Computed values

Pt2Ge (space group P31m), Cd substituting for Pt (10-fold site), 1 in 18 / r2SCAN meta-GGA / density of electronic states g(E) within roughly 0.4 eV on either side of the Fermi level 0.174 states/eV per atom
SrHfO3 (space group Cmcm), Mg substituting for Sr (4-fold site), 1 in 8 / DD-r2SCANH / calculated maximum gap around the Fermi energy 6.827 eV / calculated energy gap between occupied and unoccupied states 6.827 eV [experiment: undoped SrHfO3 (cubic perovskite, Pm-3m): band gap 6.1 eV]
CaCu₂Ge (space group P6₃/mmc), (101̄0) slab, 10.7 Å film / HSE06 hybrid DFT / E_vac − E_F 3.25 eV
CdHgS₃Zn (space group C2) / DFT (PBEsol) / CBM effective mass 0.21 m0
LuRhSn (space group P31m) / BEEF-vdW / density of electronic states g(E) within roughly 0.4 eV on either side of the Fermi level 0.556 states/eV per atom
AuBi₂Ni (space group P3̄m1) / SevenNet-l3i5 (machine-learned potential) (remark: without LO-TO splitting) / highest Γ-point phonon frequency 180 cm⁻¹
Mg2TiIr5B2 (space group P4/mbm), Ag substituting for Ir (4-fold site), 1 in 20 / BEEF-vdW (remark: doubtful: it includes the strain energy of another functional's geometry) / substitution energy 2.36 eV
D019 Co₃Mo (space group P6₃/mmc), substitutional Au on the Mo site (Au_Mo), 1 in 6 / PET-OMat-S (machine-learned potential) / substitution energy 1.80 eV